MACE-MPA-0 (machine-learned potential) gives Ag2In2Sn intermetallic (P4/mbm) a K0 of 48 GPa.